r2SCAN+rVV10 gives Cd2Ge2As3P [C2] a rigidity modulus of 33 GPa and an E of 84 GPa.
r2SCAN predicts that Co5 Si1 [Pmmn] has a rigidity modulus of 71 GPa and an E of 189 GPa.
r2SCAN gives Al3 C1 Hf5 [P6<sub>3</sub>/mcm] a rigidity modulus of 82 GPa and an E of 202 GPa.
r2SCAN gives Hf3AlB8 [P6/mmm] a rigidity modulus of 167 GPa and an E of 405 GPa.
r2SCAN predicts that Al4 Fe3 Mn1 [I4/mmm] has a rigidity modulus of 57 GPa and an E of 148 GPa.
PBEsol predicts that C4 Mo1 Ti4 [I4/m] has a rigidity modulus of 154 GPa and an E of 380 GPa.
r2SCAN gives Ge8 Mn11 [Pnma] a rigidity modulus of 63 GPa and an E of 149 GPa.
r2SCAN+U gives Tl2Mn3F8 [Cmmm] a rigidity modulus of 25 GPa and an E of 67 GPa.
PBEsol gives Mo16FeNi31 [Fmm2] a rigidity modulus of 105 GPa and an E of 278 GPa.
r2SCAN+rVV10 predicts that Dy1 Ga1 [Cmcm] has a rigidity modulus of 49 GPa and an E of 121 GPa.
r2SCAN gives monoclinic Y2O3 [C2/m] a rigidity modulus of 69 GPa and an E of 181 GPa. In experiments on Y2O3 (Ia-3), the shear modulus is 67 GPa. In experiments on Y2O3 (cubic, Ia-3), the Young's modulus is 165 GPa (ceramic).
r2SCAN gives Cu1 Na1 Se3 Zr1 [Pnma] a rigidity modulus of 18 GPa and an E of 46 GPa.